First-principles data

DFT-r2SCAN predicts that the (001) facet of FeNi3P2 (C2/c) (10.3 Å thick layer) (remark: doubtful) has a net magnetic moment μ of 0.08 μ_B/atom.

MS-B86bl gives GdPd2In (Fm-3m) a net magnetic moment μ of 1.81 μ_B/atom.

r2SCAN+rVV10 gives Fe3NiB2 (Fmm2) a net magnetic moment μ of 1.20 μ_B/atom.

DFT-PBEsol predicts that the (100) facet of U2Ni2Sn (P4/mbm) (10.0 Å thick layer) has a net magnetic moment μ of 0.39 μ_B/atom.

DFT-HSE06 predicts that a (0001) film of Al (about 14 Å thick, with Ti for the outermost Al) has a net magnetic moment μ of 0.59 μ_B/atom.

DFT (LDA) gives the (11-20) facet of BaRhBiO6 (P312) (5.4 Å thick layer) a net magnetic moment μ of 0.00 μ_B/atom.

DFT-PBEsol predicts that Ti2WCr3 (P4/mmm) has a net magnetic moment μ of 0.12 μ_B/atom.

DFT-HSE06 gives Zr3Fe2Rh (P4/mmm) a net magnetic moment μ of 0.39 μ_B/atom.

DFT (LDA) gives CaMn2Sb2 (P-3m1) (remark: not the ground state) a net magnetic moment μ of 1.18 μ_B/atom.

DFT-PBEsol gives the (110) surface of TiCrMnAl (F-43m) (6.3 Å film) (remark: doubtful) a net magnetic moment μ of 1.05 μ_B/atom.

rVV10 predicts that an isolated sheet of CdI2-type VBr2 (P-3m1) (thickness of 4 layers) (remark: not the ground state) has a net magnetic moment μ of 1.00 μ_B/atom.

DFT-PBEsol gives Mn5Co6Ge (Immm) a net magnetic moment μ of 1.75 μ_B/atom.

DFT-PBEsol gives the (110) facet of Co3PdNi2 (P4/mmm) (3.5 Å thick layer) a net magnetic moment μ of 1.25 μ_B/atom.

DFT-HSE06 predicts that the (110) facet of Fe3Pd5 (P4/mmm) (7.6 Å thick layer) has a net magnetic moment μ of 1.49 μ_B/atom.

optPBE-vdW predicts that Ru2Co2NiRh (Pmm2) has a net magnetic moment μ of 0.58 μ_B/atom.

HISS predicts that Gadox (Gd2O2S) has a net magnetic moment μ of 2.80 μ_B/atom.